First-principles data

PBE0-D3(BJ)/SMD//B3LYP-D4 with 12 explicit outer waters predicts that the formation of [Ta(C2O4)3(H2O)2]⁻ and H2O from [Ta(C2O4)2(OH)2(H2O)]⁻ and C2H2O4 in aqueous media (ligand, in any protonation state: oxalate) (remark: not checked against measurements, and ωB97M-V/SMD's mean absolute error on binding constants is 2.5 log units; a species may have a lower form) has a decimal logarithm of the equilibrium constant K at 25 °C of 1.9. r²SCAN+rVV10 gives the band of the antisymmetric C-H stretch of CH3 bonded to N (the highest in wavenumber of 3 such; 2 modes per cell) at the reacting site after the step Hf(NMe2)4 → Hf(NMe2)3* + NMe2* on bare GaN(10-10) (1.0 nm² cell) (remark: the product may have lower forms) an intensity-weighted band center in the harmonic approximation of 3137 1/cm, a Morse-corrected vibrational frequency of 3004 1/cm and an ω_harm (D in place of H) of 2321 1/cm. r²SCAN+rVV10 predicts that one He atom in amorphous In2O3 (at one cell's lowest site, centred 2.18 Å from the nearest atom of the undisturbed glass, closest contact He to O 2.28 Å, at rest) (remark: a learned potential made the glass) has an atoms-in-molecules (AIM) charge on helium of -0.04 e, a maximum displacement magnitude among the glass matrix atoms of 0.10 Å and a deformation energy of the glass of 0.03 eV. hybrid DFT (HSE06) predicts that an O vacancy with added 2 H near the interface of SiO2 on Si(001) (model 3) (1.8 Å into the amorphous SiO2 from interface 1) (remark: one site in one model; the passivant doesn't stay bonded at the defect) has a net magnetic moment (spin only) in charge state +2 of 0.00 μ_B. r²SCAN+rVV10//rev-vdW-DF2 predicts that RhCl* → Rh* + Cl* on Rh(100) (remark: the same calculation in rev-vdW-DF2 missed its lab check) has an activation energy from the adsorbed reactant of 0.08 eV. PBEsol ΔSCF on r²SCAN geometries predicts that N(P)-Cd(Ga) in GaP (gallium(III) phosphide) (charge -1, atom: Ga with 1 N at 1.99 Å and 3 P at 2.39 to 2.42 Å, 2.0 Å from the defect) (remark: such values missed their lab check, which had only other elements; one k-point can split like atoms by about 0.3 eV) has a binding-energy shift of the Ga 2p photoemission peak from its position in the defect-free material of -0.16 eV. hybrid DFT (HSE06) gives La on Hf's site next to Lu on Hf's site in monoclinic HfO2 in P21/c (charge -1, spin 1/2, about C1 symmetry, nucleus: La with 7 O at 2.24 to 2.45 Å, part of the defect, 2.3 Å from the atom with the most spin) (remark: this charge is never the stable one) a spin density integrated over the atom's Voronoi cell of 0.032 electrons, a PAW-sphere s spin population of the atom of 0.004 electrons, a p-orbital spin population in the atom's PAW sphere of 0.020 electrons, a N_d↑ − N_d↓ in the atom's PAW sphere of 0.006 electrons and a f component of the site's PAW-sphere spin magnetisation of 0.004 electrons. harmonic transition-state theory on rev-vdW-DF2 predicts that the reaction Ir(CH2CHCHCH2)(Cp)* → Ir(CH2CHCHCH2)* + (Cp)* on Ir(211) precovered with 1.6 (Cp) per nm² (in-plane cell area 1.82 nm²) (remark: this method missed its lab check on clean surfaces' barriers; the barrier may be too high, as the path starts above the reactants' lowest state; DFT didn't follow the whole path; may be too fast, as any rise to the separated fragments isn't counted) has a decadic logarithm of the forward rate coefficient in s⁻¹ at 200 °C of -3.4, a decadic logarithm of the forward rate coefficient in s⁻¹ at 300 °C of -0.7, a decadic logarithm of the forward rate coefficient in s⁻¹ at 400 °C of 1.2 and a log₁₀ of the reaction probability per gas-surface collision at 300 °C, without blocking by the layer of 0.0. r²SCAN+rVV10//rev-vdW-DF2 predicts that the HCHO adsorbate on the Al/Ru-terminated RuAl(110) facet (remark: the same calculation in rev-vdW-DF2 missed its lab check; the slab's lower magnetic state isn't used) has an E_ad (negative = bound) of -1.99 eV and an E_form (ref. CH4(g), H2O(g), H2(g)) of 0.62 eV. DFT (r2SCAN) predicts that the point defect Mg(Si) in 3C-carborundum in F-43m (net spin moment: 3 μB for charge +1, 2 μB for charge 0) has a mass-weighted lattice relaxation ΔQ between the +1 and 0 charge states of 0.64 amu^½ Å and a max. atomic displacement, +1/0 of 0.05 Å. HISS + transition-state theory with r²SCAN prefactors gives two H trapped at one O vacancy in amorphous In–Zn–O with an In:Zn cation ratio of 2:1 (mean across sites) (remark: a learned potential made the glass; not checked against measurements; in r2SCAN it would probably ionise first at some sites) a common logarithm of the jump frequency in s⁻¹ for the lowest-barrier H migration step among metal cations, charge state 0, at 100 °C of -0.2. rev-vdW-DF2 gives the surface reaction CH3CH2I_ads → CH2CH2I_ads + H_ads on Mo(110) with 5.3 × 10¹⁴ cm⁻² of preadsorbed Br (in-plane cell area 1.12 nm²) (remark: not checked against measurements; the layer rearranges into a higher form than its reference, and a lower one may exist; an adsorbed state may be short-lived) a reaction energy for separately adsorbed reactants and products of 0.12 eV.